Calculated properties

Within r2SCAN, static, by perturbation theory, hemimorphite (Zn4Si2O7(OH)2·H2O) is found to have a static SHG coefficient d for parallel polarizations in the optimal direction of 0.69 pm/V and a powder d_eff in the static limit of 0.30 pm/V.
Within r²SCAN, In3VSe4 (space group I-43m) is found to have a largest principal effective mass of holes of 2.017 m0, a splitting between the top two valence bands at the VBM of 0.28 eV and an electron Fermi surface complexity factor of 5.4.
Within PBEsol with the coupling to phonons, indium monobismuthide (space group No. 129) is found to have a γ of 1.62 mJ/(mol K²).
WNiSi (space group No. 156) was studied in r²SCAN, where its cell volume per atom equals 12.3 Å3/atom.
Within r2SCAN+D4, averaged at 300 K, LiCu5I6 (space group No. 156) is found to have a direction-averaged hole mass of 3.08 m0.
Li3YBi2Se2S4 (space group No. 12) was studied in r2SCAN+D4, where its theoretical Kane energy EP of the lowest direct interband transition equals 2.09 eV and its theoretical absorption onset offset E_onset − Eg equals 0.19 eV.
Within the Bethe-Salpeter equation (on r2SCAN's bands), Rb2SeCl6 (space group No. 225) is found to have a total oscillator strength of the first bright excitonic transition of 1.95 per nm³, a ΔEST of 996.1 meV, a lowest bright exciton oscillator strength for optimally polarised light of 2.0 per nm³, a S1 exciton binding energy (BSE) of 0.831 eV and an energy difference ΔE between the lowest bright exciton and the lowest singlet state of 100 meV.
Ra2SrCl6 (space group No. 164) was studied in r2SCAN+rVV10, where its theoretical bandgap energy equals 5.51 eV.
Li2PbGeS4 (space group I-42m) was studied in r2SCAN+rVV10, where its me* equals 0.45 m0.
LuBi2O4I (space group No. 123) was studied in r2SCAN+rVV10, where its ρ equals 9.11 g/cm3, its energy relative to competing phases equals -41 meV atom⁻¹ and its cohesive energy per atom equals 4.94 eV per atom.
Within r2SCAN, from the optical spectrum, Y2Al (space group No. 62) is found to have an intraband plasma energy ħω_p of 2.32 eV.
Within PBEsol, BaRhPdAs2 (space group I-4m2) is found to have a cell volume per atom of 21.2 Å3/atom.
Rh3InPb2 (space group P-6m2) was studied in r2SCAN+rVV10, where its spin polarization of the current (negative for minority spin) equals 0.0 %, its root-mean-square band velocity at EF equals 5.58 10⁵ m/s, its minimum plasma frequency over all directions equals 2.43 eV, its resistivity–mean free path product equals 15.9 10⁻¹⁶ Ω m², its (ρλ)_min (best transport axis) equals 6.7 10⁻¹⁶ Ω m² and its highest ρλ among the transport axes equals 49.3 10⁻¹⁶ Ω m².
KZn2As2 (space group No. 139) was studied in rev-vdW-DF2, where its formation energy from the elements equals -0.34 eV per atom.
Within r2SCAN+rVV10, CsTaSeF4 (space group P4/m) is found to have a cell volume per atom of 21.1 Å3/atom.
RbNaMg2F6 (space group No. 107) was studied in PBEsol, where its ρ equals 3.52 g/cm3.
Within r²SCAN, Ag3AuSe2 (space group No. 67) is found to have an ε_elec from r2SCAN of 6.78.
Within r2SCAN+U, NiMnF6 (space group No. 148) is found to have a minimum zone-centre optical phonon frequency over the two magnetic orderings of 144 1/cm and a Γ-point spin-phonon shift of 5 1/cm.
Au3Sc2InO6 (space group No. 193) was studied in r2SCAN+rVV10 with independent particles and HSE06's gap, at 589 nm, where its Δn at 589 nm (for hν < direct Eg) equals 0.342 and its refractive index at 589 nm (for photon energies below the direct gap) equals 2.58.
Na3Ge2Cl7 (space group No. 1) was studied in r2SCAN+rVV10, where its theoretical bandgap energy equals 3.94 eV.
Within r2SCAN+rVV10, Cs3Mn2GeCl9 (space group No. 160) is found to have a formation energy from the elements of -1.87 eV per atom.
Ag2Ga2Se3S (space group No. 5) was studied in HSE06, where its formation energy from the elements equals -0.59 eV per atom.
YTaB4 (space group No. 191) was studied in r²SCAN, where its cell volume per atom equals 10.3 Å3/atom.
BaAuGaH4 (space group No. 186) was studied in r²SCAN, where its theoretical bandgap energy equals 2.19 eV.